Sn2OFBr (110) in Cmme, orthorhombic, 5.1 Å film
functional: r2SCAN meta-GGA
ionization potential (IP): 5.47 eV

Sn2CdPb2S5 (11-20) in R-3m, rhombohedral, 6.1 Å film
functional: DFT (PBEsol)
surface formation energy: 0.48 J m⁻²

Zr5Sc4 in I4/mmm, tetragonal, Mo-for-Zr substitution (Mo_Zr) (next to 4 Sc and 8 Zr), 1 in 15
functional: vdW-DF3-opt1
near-Fermi-level density of states (DOS, window half-width ≈ 0.4 eV): 1.386 states/eV per atom

GaLa6Sb2, (10-10)-oriented slab, about 15 Å thick (on the ordered crystal's own axes), with Y for the outermost La
functional: HISS
work function Φ: 3.03 eV

CrV (010) in Cmmm, orthorhombic, 10.4 Å film
functional: r2SCAN meta-GGA
near-Fermi-level density of states (DOS, window half-width ≈ 0.2 eV): 0.930 states/eV per atom

Ta2Zr2Se7S in P-3m1, trigonal, middle pair
functional: vdW-DF3-opt1
remark: doubtful: it includes the strain energy of another functional's geometry
defect pairing energy (negative when pairing is favourable): 0.025 eV

Si2C (100) in I-4m2, tetragonal, 9.7 Å film
functional: HSE06 hybrid DFT
remark: doubtful: the k-mesh, or the interpolation on it, may be too coarse
work function Φ: 4.59 eV

Sr4NaB3N6 in Im-3m, cubic
functional: DD-RSH-CAM
calculated widest band gap in the vicinity of the Fermi level: 4.093 eV
calculated gap between the highest occupied and lowest unoccupied levels: 4.093 eV

cubic perovskite SrSiO3, Na-for-Sr substitution (Na_Sr), 1 in 8
functional: r2SCAN+D3(BJ)-ATM
substitution energy E_sub: 4.44 eV

InAl4P2As3 in Cm, (010) surface, 6.0 Å film
functional: DFT (PBEsol)
CBM depth below vacuum: 5.06 eV

Hf2Mn3Ga in R-3m, Sc substituting for Hf, 1 in 8
functional: r2SCAN+SOC
substitution energy E_sub: 0.24 eV

MoSeTe in P-3m1, neutral Te vacancy (site 2 of 2), 36-atom cell, from the pure elements
functional: r2SCAN+rVV10
ΔEf: 2.40 eV

ZnMoN2 in P63/mmc, (11-20) surface, 5.8 Å film
functional: DFT (PBEsol)
CBM depth below vacuum: 4.00 eV

Cu2ScSi (001) in Cmcm, orthorhombic, 9.5 Å film
functional: HISS
near-Fermi-level density of states (DOS, window half-width ≈ 0.2 eV): 0.158 states/eV per atom

BiSnLa6 in P4/mmm, tetragonal
functional: r2SCAN meta-GGA
a-axis length: 5.055 Å
c-axis length: 10.12 Å

AlGa6As4Sb3 in Cm, monoclinic, Bi-for-Sb substitution (Bi_Sb) (site 3 of 3), 1 in 9
functional: r2SCAN-L
remark: doubtful: it includes the strain energy of another functional's geometry
substitution energy E_sub: 0.63 eV